First-principles data

Ba₂PbSb₂ (Cmc2₁, orthorhombic) | PET-OMat-S (machine-learned potential) | G_Hill: 11.80 GPa | Hill Young's modulus EH: 30.68 GPa | polycrystalline Poisson's ratio ν (Hill average): 0.300 | longitudinal sound speed in the polycrystalline material: 2.643 km/s | transverse acoustic velocity vT in polycrystalline form: 1.412 km/s | θD^el: 136.5 K
La₃Pb₇ (Cmmm, orthorhombic) | PET-MAD-S 1.6 (machine-learned potential) | G_Hill: 15.41 GPa | Hill Young's modulus EH: 40.76 GPa | polycrystalline Poisson's ratio ν (Hill average): 0.323 | longitudinal sound speed in the polycrystalline material: 2.425 km/s | transverse acoustic velocity vT in polycrystalline form: 1.240 km/s | θD^el: 131.8 K